Q: What does r²SCAN+rVV10 give for an N atom (bonded to 2 C and W) of intact adsorbed W(NtBu)2(NMe2)2 on pristine molybdenum (110) substrate (at a coverage of 0.65/nm²) (remark: partly dissociated, with a bond stretched by over 18%; at best metastable, as a reacted form is lower)?
A: The r(N-C) is 1.45 Å, the r(N-W) is 1.99 Å and the height h above the top non-H atom of the adsorbate-free slab is 3.7 Å.

Task: estimate the r²SCAN-D4//ωB97X-D3(BJ) result for the gas-phase reaction between InF3 and SiF2 yielding the insertion product In(SiF3)F2.
Answer: enthalpy of reaction at 298 K -297.8 kJ/mol

Q: What does r²SCAN ΔSCF on r²SCAN+rVV10 geometries give for a surface Cu atom (bonded to 9 Cu, and to In of the adsorbate; level with the adsorbate-free surface's top heavy atom; one of 3 alike) beside intact adsorbed (3-dimethylaminopropyl)dimethylindium on pristine copper (111) substrate (at a coverage of 1.14/nm²) (remark: its lab check passed, but had no case like this; partly dissociated, with a bond stretched by over 18%; at best metastable, as a reacted form is lower)?
A: The Cu 2p3/2 binding energy (referenced to the Fermi level, calibrated to one measured line) is 932.66 eV, the Cu 2p3/2 CLS relative to the substrate component is -0.14 eV, the Cu 2p3/2 CLS in the initial-state approximation, relative to the substrate peak is -0.19 eV and the final-state contribution to the Cu 2p3/2 core-level shift relative to the substrate peak is 0.05 eV.

Task: estimate the HSE06 (relaxed in HSE06) + transition-state theory with r²SCAN prefactors result for interstitial oxygen in amorphous In2O3 (mean of the values at the individual sites) (remark: a learned potential made the glass; not checked against measurements; it may sooner change its charge at most sites; a lower hop is often missed).
Answer: log₁₀(k/s⁻¹) for lowest-barrier transfer of the O–O bond to a new O pair, q = 0, 100 °C -5.2, log₁₀(k/s⁻¹) for lowest-barrier transfer of the O–O bond to a new O pair, q = 0, 250 °C 0.0 and log₁₀(k/s⁻¹) for lowest-barrier transfer of the O–O bond to a new O pair, q = 0, 400 °C 2.9

Task: estimate the HSE06 on r²SCAN geometries result for an O atom (bonded to 1 In, 1 Ga and 2 Zn; 3.81 Å from the defect) at an O vacancy (charge 0; the missing O was bonded to 1 In and 2 Ga; nearest metals In at 1.3 Å, Ga at 1.8 Å, Ga at 2.4 Å, In at 3.3 Å and Zn at 3.5 Å) in a-InGaZnO (In:Ga:Zn = 2:3:1) (remark: such values missed their lab check; a learned potential made the glass; the sign means little, as η is near 1).
Answer: C_Q(¹⁷O) -2.66 MHz

Q: What does r2SCAN give for an O atom (bonded to 4 Zn; 3.42 Å from the defect) at interstitial H (charge +1; as a hydroxyl; nearest metals Zn at 2.3 Å, Zn at 2.3 Å, Zn at 2.4 Å, Zn at 2.6 Å and Zn at 2.9 Å) in a-Ga-Zn-O (cation ratio Ga:Zn = 1:5) (remark: such values missed their lab check; a learned potential made the glass)?
A: The C_Q(¹⁷O) is 1.93 MHz and the quadrupolar asymmetry parameter η_Q is 0.56.

Q: What does PBE0-D3(BJ)/SMD//B3LYP-D4 give for the aqueous oxidation of the Si-Si bond of Si(OH)3-SiH2CH3 (a cluster model of carbon-doped silicon) by peracetic acid (3 additional explicit water molecules, 1 M etchant, stepwise oxidation) (remark: this method missed its lab check)?
A: The maximum Gibbs energy rise from the reactants or any minimum to a later transition state at 25 °C is 72.4 kJ/mol and the decadic logarithm of the Eyring–Polanyi rate per bond in s⁻¹ at 25 °C with etchant at 1 mol dm⁻³ is 0.1.

Task: estimate the HSE06 result for interstitial Ru in alpha-Al2O3 (R-3c) (charge -1, spin 1/2, about C1 symmetry, nucleus: O with 3 Al at 1.86 to 2.01 Å and 1 Ru at 2.01 Å, 2.01 Å from the atom with the most spin) (remark: this charge is never the stable one).
Answer: ¹⁷O A_iso -3.34 MHz, A_dip(¹⁷O) (A∥ = A_iso + 2A_dip) -5.91 MHz, net spin within the atom's Voronoi cell 0.028 electrons and N_p↑ − N_p↓ in the atom's PAW sphere 0.010 electrons

Q: What does r²SCAN+rVV10 give for a short-circuited TiN(111)/Al0.67Sc0.33N(0001)/TiN(111) capacitor with a wurtzite film and Ti-terminated electrodes (8 cation planes thick, ordered alloy with zigzag chains of the rarer cation, rock-salt TiN strained to fit the film, abrupt single-domain model, polarized from bottom to top, with one N moved from the film's outermost layer into the electrode at the top interface, one per 55 Å², neutral cell) (remark: not checked against measurements; the electrode is strained by up to 5.6%)?
A: The relaxed d_min(vac–Sc) is 2.28 Å, the relaxed d_min(vac–Al) is 1.95 Å, the relaxed distance from the displaced N to its nearest Ti neighbor is 1.90 Å and the distance from the moved N to the nearest N (after relaxation) is 1.30 Å.

Q: What does r2SCAN give for the B–Ga complex (B_Si–Ga_Si) in 4H-SiC (4H polytype, charge -1, C1 symmetry, local vibrational mode: the 2nd highest of 3, in a phonon gap) (remark: its lab check passed, but had no case like this)?
A: The harmonic vibrational frequency shift on substituting ¹⁰B for the defect's ¹¹B is 5.6 cm⁻¹.

Q: What does RPBE//r²SCAN+rVV10 give for the etch step (*O)3SiCl + H2O(g) → (*O)2SiCl(OH) + *OH (H2O breaking the Si-O back bond) on α-cristobalite SiO2(101) with a surface chlorine density of 4.9 nm⁻² (simulation cell of 1.63 nm²) (remark: not checked against measurements)?
A: The reactant adsorption energy (negative if bound) is 0.20 eV and the ΔE (separated reactants → product) is 0.43 eV.

Q: What does RPBE//rev-vdW-DF2 give for the reaction HfH(cyclo[CCHCHCHCH])(NH)* → HfH(cyclo[CCHCHCHCH])* + NH* on Hf/N-terminated HfN(100) (remark: this method puts whole depositions too far uphill)?
A: The ΔE_rxn (species adsorbed separately) is 1.75 eV.